Computed values

We ran r²SCAN on a neutral Mg monovacancy in corundum-type Mg$_{4}$O$_{9}$Ta$_{2}$ (Wyckoff 4d, x = 1/3, y = 2/3, z = 0.31, magnesium-rich growth) and found that its unrelaxed defect formation energy is 10.18 eV and its change in net magnetic moment is 2 Bohr magnetons.

When Mg on the Al site in chalcopyrite Ga$_{0.5}$Al$_{0.5}$P is calculated with r2SCAN with HSE06 band edges, the (-1/0) thermodynamic transition level above the valence band edge is 0.08 eV and the (-1/0) thermodynamic transition level below the conduction band edge is 2.20 eV.